Computed values

amorphous Ni0.41Fe0.28Ta0.18Hf0.13 | r2SCAN (remark: a learned potential made the glass) | density: 11.65 g/cm³ | mean coordination: 12.2 | mean bond length: 2.683 Å | formation energy: -0.0830 eV/atom